Calculated properties

compound  symmetry  method  avg. distance from Rh to its 4 NNs [Å]
Pt3RhB4  C222  r2SCAN  2.120